First-principles data

Q: What does r2SCAN+rVV10 give for Ta6Mo (C2/m)?
A: The density is 16.01 g/cm³, the energy above competing phases is 6 meV/atom, the cohesive energy is 8.07 eV/atom and the states at Fermi level is 1.03 per eV per atom.

Task: estimate the QSGW result for rhombohedral ZnGaPS (R3m).
Answer: least direct gap by QSGW 3.44 eV

Q: What does r²SCAN give for Mg2Zr5O12 (P1)?
A: The volume is 11.6 Å³/atom.

Task: estimate the r²SCAN result for triclinic Sr3Bi4Cu2O12 (P1) (spin-unpolarized).
Answer: formation energy -1.59 eV/atom